HSE06-D3(BJ)//r²SCAN+rVV10 predicts that the etch step (*O)3Si(CH3) + HF(g) + NH3(g) → (*O)3SiF + CH4(g) + NH3(g) (HF replacing CH3, with NH3 as the proton's relay) on amorphous SiO2 with 4.1 Si-CH3 per nm² (at the Si that starts bonded to O at 1.61, O at 1.64, O at 1.66 and C at 1.84 Å, whose 1.84 Å bond breaks, 1.45 nm² cell) (remark: not checked against measurements; one patch of a glass that a learned potential made; one site of one small amorphous model) has a co-adsorption energy of the two reactant molecules (negative if bound) of -1.15 eV.
rev-vdW-DF2//r²SCAN+rVV10 predicts that the etch step (*Si)2(*SiH)Si(OH) + HF(g) + HF(g) → (*Si)(*SiH)SiF(OH) + *SiH + HF(g) (HF breaking the Si-Si back bond, with a second HF as the proton's relay) on Si(100)-(2×1) with mixed OH/H termination, one OH and one H on every dimer, all OH on a common side of the row (1.18 nm² cell) (remark: not checked against measurements) has a co-adsorption energy of both molecules before reaction (negative if bound) of -1.41 eV, an energy of reaction between the separated reactants and the separated products of -0.86 eV, a reaction energy with products still adsorbed, relative to the separated reactants of -1.11 eV and an E_des(product) of 0.25 eV.